Calculated properties

hydrogen interstitial (H_i) in low-density amorphous InGaZnO<sub>4</sub>, density 4.75 g/cc (168-atom sample no. 3) was studied in HSE06 + transition-state theory with r²SCAN prefactors (remark: a learned potential made the glass; the activation energy is too high, to judge by measurements), where its log10 D<sub>eff</sub> [cm²/s] (T = 100 °C, E<sub>F</sub> = CBM, trapping at q = -1) equals -22.6, its log10 D<sub>eff</sub> [cm²/s] (T = 200 °C, E<sub>F</sub> = CBM, trapping at q = -1) equals -18.1, its log10 D<sub>eff</sub> [cm²/s] (T = 300 °C, E<sub>F</sub> = CBM, trapping at q = -1) equals -15.3 and its log10 D<sub>eff</sub> [cm²/s] (T = 400 °C, E<sub>F</sub> = CBM, trapping at q = -1) equals -13.2. Within HISS + transition-state theory with r²SCAN prefactors, interstitial H in amorphous In-Zn oxide (In:Zn = 1:2) (156-atom sample no. 7) (remark: a learned potential made the glass; the activation energy is too high, to judge by measurements; corrected for the glass's own relaxation) is found to have a log₁₀(D / cm² s⁻¹) in charge state +1 at 100 °C of -15.2, a log₁₀(D / cm² s⁻¹) in charge state +1 at 200 °C of -12.3, a log₁₀(D / cm² s⁻¹) in charge state +1 at 300 °C of -10.5 and a log₁₀(D / cm² s⁻¹) in charge state +1 at 400 °C of -9.2. Within HISS + transition-state theory with r²SCAN prefactors, oxygen vacancy in amorphous indium–gallium–zinc oxide (In:Ga:Zn atomic ratio 2:1:2) (161-atom sample no. 7) (remark: a learned potential made the glass; not checked against measurements) is found to have a log10 D<sub>eff</sub> [cm²/s] (T = 100 °C, E<sub>F</sub> = CBM, trapping at q = 0) of -25.0, a log10 D<sub>eff</sub> [cm²/s] (T = 200 °C, E<sub>F</sub> = CBM, trapping at q = 0) of -19.6 and a log10 D<sub>eff</sub> [cm²/s] (T = 300 °C, E<sub>F</sub> = CBM, trapping at q = 0) of -16.2.